Simulation summary

[r²SCAN+U] Ni2ZnHgF8 (space group Cmmm, no. 65): hole mass (along b) = 3.5 m_e, hole mass (along a) = 4.4 m_e, hole mass (along c) = 6.6 m_e
[r²SCAN shifted to the HSE06 gap] CaCu2P4O14 (space group P-1, no. 2): refractive index at 589 nm (at 30° from a) = 1.90, refractive index at 589 nm (along b) = 2.50, refractive index at 589 nm (at 33° from c) = 2.65
[DFT-r2SCAN] Pd3Sb (space group I4/mmm): electrons per atom (filled shells, Pd 4d) = 9.4, band centre from the Fermi level (filled shells, Pd 4d) = -2.86 eV, electrons per atom (filled shells, Sb 5s) = 1.6, band centre from the Fermi level (filled shells, Sb 5s) = -9.86 eV, electrons per atom (filled shells, Sb 5p) = 3.1, band centre from the Fermi level (filled shells, Sb 5p) = -4.66 eV
[DFT-r2SCAN] Mg4Sc5 (space group I4/mmm, no. 139): plasma frequency = 2.22 eV, rms Fermi velocity = 2.21 ×10⁵ m/s, resistivity times mean free path = 24.6 ×10⁻¹⁶ Ω m², lowest plasma frequency = 2.16 eV, highest plasma frequency = 2.33 eV, resistivity times mean free path along best axis = 21.0 ×10⁻¹⁶ Ω m²
[r²SCAN+rVV10 shifted to the HSE06 gap] Nb2PS10 (space group P21212): refractive index at long wavelengths = 2.42, electronic permittivity = 5.85, refractive index at 589 nm = 2.58, birefringence at long wavelengths = 0.248, birefringence at 589 nm = 0.343, onset of direct absorption at 1 per μm = 2.73 eV
[DFT-r2SCAN] Zn5OsSc6 (space group Cmmm, no. 65): volume = 18.1 Å³ per atom
[r²SCAN+rVV10] PaSe2I2 (space group C2/m): other spins edge below the valence band top = 1.54 eV, other spins edge above the conduction band bottom = 0.39 eV
[DFT-r2SCAN] EuLi2SiO4 (space group I-42m, no. 121): net magnetic moment = 0.88 μB per atom
[DFT-r2SCAN] YbZn2P2O8 (space group P-1, no. 2): magnetisation = 0.011 T, spin polarisation at Fermi level = -87 %
[DFT-r2SCAN] RuThBa2O6 (space group C2/m, no. 12): largest spin moment within a sphere = 1.13 μB
[DFT-r2SCAN] IrY5Se4 (space group I4/mmm, no. 139): states at the Fermi level per eV per atom of its element (Y 4d) = 0.65, states at the Fermi level per eV per atom of its element (Ir 5d) = 0.26, states at the Fermi level per eV per atom of its element (Se 4p) = 0.055
[DFT-r2SCAN] ZnAuHf4N2 (space group P-6m2, no. 187): resistivity times mean free path along worst axis = 67.5 ×10⁻¹⁶ Ω m²
[r²SCAN+rVV10] Ag3GdTe3 (space group R-3, no. 148): field gradient Vzz (Ag) = -3.53 ×10²¹ V/m², field gradient's asymmetry (Ag) = 0.91, field gradient Vzz (Gd) = 4.12 ×10²¹ V/m², field gradient's asymmetry (Gd) = 0.00, quadrupole coupling size (Gd) = 126 MHz, highest NQR line (Gd) = 63.2 MHz
[DFT-r2SCAN] Al2In2Mg7 (space group C2/m, no. 12): mean Bader basin volume (Mg) = 10.7 Å³, mean Bader basin volume (In) = 47.4 Å³, mean Bader basin volume (Al) = 36.6 Å³
[r²SCAN+rVV10] U2MnBa3S9 (space group P-3m1, no. 164): largest spin moment within a sphere = 4.03 μB
[r²SCAN+rVV10] GaGe2Bi (space group I-42d): unscreened plasma energy of free electrons = 1.55 eV, lowest plasmon = 14.91 eV, sunlight absorbed by an opaque piece = 52 %, daylight through a 10 nm film = 30 %, width of hyperbolic range = 0.00 eV, mean interband ε2 from 800 to 2500 nm = 18
[DFT-r2SCAN] InZr2HfN (space group P4/mmm, no. 123): permittivity at 633 nm (ε1) = 13, permittivity at 633 nm (ε2) = 16
[DFT-r2SCAN] Co9MnTa2 (space group P4/mmm, no. 123): states at Fermi level with spin-orbit coupling = 0.72 per eV per atom, cohesive energy with spin-orbit coupling = 5.02 eV/atom
[DFT-r2SCAN] AuPt3Hf2 (space group P4mm, no. 99): states at the Fermi level per eV per atom of its element (Hf 5d) = 0.35, states at the Fermi level per eV per atom of its element (Pt 5d) = 0.10, states at the Fermi level per eV per atom of its element (Au 5d) = 0.022
[DFT-r2SCAN] BaFe2GeN2 (space group P21/m): mean Bader charge (Ba) = 1.50 e, mean Bader charge (Fe) = 0.65 e, mean Bader charge (Ge) = -0.39 e, mean Bader charge (N) = -1.20 e
[DFT-r2SCAN] AgSrO2 (space group P4/mmm, no. 123): sunlight absorbed by an opaque piece = 53 %, daylight through a 10 nm film = 89 %, width of hyperbolic range = 1.74 eV, mean interband ε2 from 800 to 2500 nm = 0.06
[DFT-r2SCAN] AuSr2N (space group R3m, no. 160): gap slope with pressure = -24.4 meV/GPa, computed gap slope with log volume = 1.17 eV, computed least direct gap slope with log volume = 1.00 eV, hydrostatic bulk modulus = 48.0 GPa
[DFT-r2SCAN] AlIrTi (space group P-62m, no. 189): states at the Fermi level = 0.18 per eV per atom
[DFT-r2SCAN] CuCa2Si (space group P21/m, no. 11): field gradient Vzz (Cu) = -8.30 ×10²¹ V/m², field gradient's asymmetry (Cu) = 0.82, quadrupole coupling size (Cu) = 44.1 MHz, highest NQR line (Cu) = 24.4 MHz, field gradient Vzz (Si) = 1.82 ×10²¹ V/m², field gradient's asymmetry (Si) = 0.75